| Crystal | Symmetry | Case | Theory | Remark | Result |
|---|---|---|---|---|---|
| ZnNi₂O₃ (zinc nickel oxide) | P3̄m1 | temperature: 300 | Boltzmann equation in r2SCAN | - | mean width of the phonons, as a share of their frequency, at 300 K by the Boltzmann equation in r2SCAN 2.80 %; share of the lattice thermal conductivity that is tunnelling between modes at 300 K by the Boltzmann equation in r2SCAN 3.15 % |
| GaIrSe₃ (gallium iridium selenide) | R3m | - | r2SCAN+rVV10 | - | shear modulus 32 GPa; Young's modulus 79 GPa |
| IrTaO4 | I41md | - | r2SCANh | - | volume 11.3 Å³ per atom |
| Tl₃Er₇In₆O₂₄ (thallium erbium indium oxide) | R3̄ | - | DFT-r2SCAN | - | energy of formation -2.55 eV per atom |
| Zn4PtO5 | P42/mmc | - | DFT-r2SCAN | - | volume 12.0 Å³ per atom |
| chalcopyrite SnCdSb₂ | - | - | r2SCAN+rVV10 | - | volume 34.4 Å³ per atom |
| SnTe₄ (tin telluride) | R3̄m | start: r²SCAN | G₀W₀@r2SCAN | - | lifetime of electrons at 2 eV by G0W0 4.4 fs; inelastic mean free path of electrons at 2 eV by G0W0 3.0 nm; lifetime of holes at 2 eV by G0W0 6.9 fs; inelastic mean free path of holes at 2 eV by G0W0 6.4 nm; inelastic mean free path of electrons at 5 eV by G0W0 2.3 nm |
| Sn₄Sb (tin antimonide) | C2/m | - | DFT-r2SCAN | - | bulk modulus 54 GPa |
| Lu₅Co₃ intermetallic | P4/ncc | - | DFT-PBEsol | - | net moment 0.00 μB per atom |
| Mg3Al2B10 | P6/mmm | - | DFT-r2SCAN | - | energy of formation -0.18 eV per atom |
| NaCaCu₂H₆ (sodium calcium copper hydride) | Fm3̄m | - | DFT-r2SCAN | - | volume 8.8 Å³ per atom |
| ScAg₃ intermetallic | I4/mmm | - | DFT-r2SCAN | - | density 8.46 g/cm³; energy above competing phases 40 meV/atom; cohesive energy 3.35 eV/atom; states at Fermi level 0.41 per eV per atom |
| Mo₄BS₈Br₃ | P6̄ | - | r2SCAN+D3 | - | bulk modulus 35 GPa |
| Zn₃FeSe₄ (zinc iron selenide) | Pmm2 | carriers: holes | DFT-HSE06 | without spin-orbit coupling | hole mass in HSE06, in the lightest direction 0.36 mₑ; hole mass in HSE06, in the heaviest direction 1.74 mₑ; assured density-of-states mass of the holes in HSE06 0.91 mₑ; complexity factor of the holes in HSE06 1.4; assured complexity factor of the holes in HSE06 1.4; least vertical distance from the holes' band to the next, near its edge, in HSE06 0.22 eV |
| ZnBeS₂ (zinc beryllium sulfide) | Pna2₁ | - | DFT-r2SCAN | - | shear modulus 49 GPa; Young's modulus 125 GPa |
| ordered Mg₀.₂₅Cd₀.₇₅Se | P4̄3m | - | DFT-r2SCAN | - | volume 28.2 Å³ per atom |